Calculations on a Mo interstitial defect in c-Si (charge state 0) with DFT-r2SCAN (remark: such values missed their lab check; one k-point can split like atoms by about 0.3 eV; the frozen core may make Si's shifts 10 to 20% too large) yield a Si 2p ΔBE (initial state, defective minus perfect crystal, 4-atom average at 2.4 Å from the defect center) of 0.39 eV, a Si 2p ΔBE (initial state, defective minus perfect crystal, 3-atom average at 2.7 Å from the defect center) of 0.06 eV, a Si 2p ΔBE (initial state, defective minus perfect crystal, 3-atom average at 2.8 Å from the defect center) of 0.06 eV, a Si 2p ΔBE (initial state, defective minus perfect crystal, 5-atom average at 4.5 Å from the defect center) of 0.02 eV and a Si 2p ΔBE (initial state, defective minus perfect crystal, 4-atom average at 4.8 Å from the defect center) of 0.08 eV.